First-principles data

Compound, System, Theory, Remark, Migration barrier (in all three dimensions) [eV], Top of the highest hop in which the guest moves [eV]
diamond-cubic carbon, "vacancy-mediated Sn diffusion on the C sublattice, doubly negative", r²SCAN, "r2SCAN's barrier changed by -0.90 eV from the smaller supercell to the larger, so it may not be converged in the cell's size", 9.92, 9.92